Simulation summary

[DFT-r2SCAN] Cs1 In1 Li1 (No. 121): atomic volume = 37.0 Å³/atom
[PBEsol, Reuss's bound at 300 K] Nb1 O4 Y1 (No. 13): B_R (300 K, PBEsol) = 150.5 GPa